Q: What does r²SCAN give for RuTeSe in Pbca?
A: The computed least direct gap is 0.86 eV.

Q: What does r²SCAN give for the lead gadolinium oxide PbGd8O13 in C2/m?
A: The volume is 14.8 Å³ per atom.

Experimentally, YVO4 (zircon, I41/amd) has a density of 4.25 g/cm³ (calculated from X-ray cell).
Q: What does r²SCAN give for scheelite-type YVO4 in I41/a?
A: The density is 4.78 g/cm³ and the cohesive energy is 6.63 eV/atom.

Task: estimate the HSE06 result for the calcium copper zinc oxide Ca7Cu8ZnO16 in Pmm2.
Answer: net magnetic moment 0.25 μB per atom

Task: estimate the r²SCAN result for the tungsten technetium zinc silicide W7Tc5Zn2Si22 in Cmmm.
Answer: net magnetic moment 0.00 μB per atom

Task: estimate the r²SCAN result for the K2Dy2Cu4Sc2S9(101) surface in C2/m.
Answer: surface energy 0.61 J/m²

Task: estimate the r2SCAN+rVV10 result for the MnIn23As8Se23Br(001) surface in Cm (remark: may be polar).
Answer: surface energy 0.53 J/m²

Q: What does HSE06 give for LiAgMgGaAlS5 in P21?
A: The volume is 21.2 Å³ per atom.

Q: What does r²SCAN give for Ni16Si31B in I-43m?
A: The shear modulus is 56 GPa and the Young's modulus is 152 GPa.

Task: estimate the r²SCAN result for BeB16N16 in P3m1.
Answer: net magnetic moment 0.00 μB per atom

Task: estimate the HSE06 result for Ba2CaB2N4 in C2/m.
Answer: computed band gap 3.28 eV

Q: What does r²SCAN give for the (201) surface of potassium copper selenide KCuSe2 in P4/mbm?
A: The surface energy is 0.21 J/m².